Calculated properties

rev-vdW-DF2 predicts that rhombohedral sodium tin arsenide NaSn₂As₂ (R3̄m) (+1.5% [11̄00] uniaxial strain, lateral dimensions fixed) has a DOS near EF (about ±0.2 eV) of 0.344 states/eV per atom.